Formula & Symmetry & System & Method & Result \\
\hline
Bi3O4Br & P4/mmm & Pb substituting for Bi (8-fold site), 1 in 12 & r2SCAN & total magnetic moment per cell 1 μ_B; largest single-site spin moment (m$_{max}$) 0.283 μ_B \\
tetragonal Bi$_{4}$SnSc$_{5}$ & I4/m, #87 & - & r2SCAN & cell volume per atom 26.8 Å³/atom \\